First-principles data

Compound & Symmetry & Theory & Calculated density [g/cm³] & ΔE vs. competing phases [meV per atom] & E$_{coh}$ per atom [eV atom⁻¹] \\
\hline
ScGaO$_{3}$ & R$\bar{3}$ & r²SCAN & 5.08 & 56 & 5.99 \\